Computed values

PBEsol gives Cd3ZnS3Se in #6 a volume of 24.0 Å³/atom.

rev-vdW-DF2 gives GeSiC2 in #187 (at 1.5 GPa) (remark: without LO-TO splitting) a top optical phonon of 922 cm-1.